We ran DFT (LDA) on K2NaLiTe2 (P-4m2) and found that its volume is 29.9 Å³ per atom.
When Hf2TiRh3 (P4/mmm) is calculated with DFT-HSE06, the calculated Eg is 0.00 eV.
When Rb2Na2HgAs2 (R-3m) is calculated with DFT-PBEsol, the Voigt–Reuss–Hill shear modulus is 4.95 GPa, the Young's modulus (Voigt–Reuss–Hill average) is 13.50 GPa, the single-crystal elastic constant C11 is 26.24 GPa, the single-crystal elastic constant C12 is 9.12 GPa and the single-crystal elastic constant C13 is 10.32 GPa.
We ran BEEF-vdW on RuAu3 (Pm-3m) (remark: without LO-TO splitting) and found that its ω_max(Γ) is 152 cm⁻¹.